Calculated properties

crystal & symmetry & case & theory & remark & result \\
\hline
NiWO4 & P2/c & (010) surface, 16.9 Å film & DFT (r2SCAN) & not the ground state & E_vac − E_CBM 6.09 eV \\
ordered In₀.₅Ga₀.₅S & P6₃mc, hexagonal & freestanding sheet, 2 ML & PBEsol+D3(BJ) & doubtful & E_vac − E_CBM 4.98 eV \\
Co₆TiSi₄ & P6̄m2, hexagonal & - & DFT (PBEsol) & - & mean atomic volume 11.3 Å³ per atom \\
Ti₂Pd₂Sn & R3̄m, rhombohedral & (101̄1) slab, 3.7 Å slab & r2SCAN+SOC & - & total magnetic moment per atom 0.39 μB/atom \\
Hf₂Mo₄CN₅ & C2, monoclinic & - & hybrid DFT (HSE06) & - & DOS within ~0.4 eV of E_F 0.295 states/eV per atom \\
Ca3Ag2F8 & P2/m & (001) surface, 9.6 Å film & DFT (PBEsol) & - & IP 6.18 eV \\
ScAsTe & - & (010) film, about 8 Å thick (on the ordered crystal's own axes), with P for the outermost As & DFT (PBEsol) & - & IP 4.37 eV \\
Ir₂Al₃ & P3̄m1, trigonal & neutral interstitial iridium (Irᵢ), 45 atoms per supercell & DFT (r2SCAN) & - & maximum host-atom displacement Δr_max 0.117 Å \\
Mn₄CuS₈ & F4̄3m, cubic & (001) slab, 4.6 Å slab & DFT (r2SCAN) & not the ground state & total magnetic moment per atom 1.00 μB/atom \\
ordered Hg₀.₅Zn₀.₅S₀.₅Se₀.₅ & Pm, monoclinic & - & DFT (r2SCAN) & - & harmonic mean of the directional hole effective masses 0.181 m_0 \\
Ti₂NbRuAl₄ & Pmmm, orthorhombic & - & DFT (r2SCAN) & - & a 3.941 Å; b 3.975 Å; lattice parameter c 7.906 Å \\
K2NaZnF6 & - & (110) film, about 9 Å thick, with Cl for the outermost F & hybrid DFT (HSE06) & doubtful & work function φ 6.05 eV \\
SrTcO₃ & Imma, orthorhombic & - & SCAN & - & DOS within ~0.4 eV of E_F 0.641 states/eV per atom \\
melilite-type Ba₂FeGe₂O₇ & - & neutral vacant barium site (VBa), 48 atoms per supercell & DFT (PBEsol) & - & total spin magnetic moment of the cell 18 Bohr magnetons; largest atomic spin magnetic moment 3.552 Bohr magnetons \\
RuIrNi₂Al₄ & R3̄m, rhombohedral & substitutional indium on the iridium site (InIr), site fraction 1/4 & DFT (r2SCAN) & - & a 4.179 Å; lattice parameter c 20.56 Å; mean distance between the dopant and its 8 nearest neighbours 2.691 Å; volume change per atom 2.528 % \\
Bi₃TeSe₃ & P2₁/m, monoclinic & (010) slab, 6.1 Å slab & DFT (r2SCAN) & - & DOS within ~0.2 eV of E_F 0.281 states/eV per atom \\